Crystal  Symmetry  System  Functional  Atomic volume [Å³ per atom]
Zr2SSeTe2  P3m1  +0.5% uniaxial strain along [11-20]  rev-vdW-DF2  27.5
Cd4MgTe5  R-3m  -  PET-OMAD-S (machine-learned potential)  26.7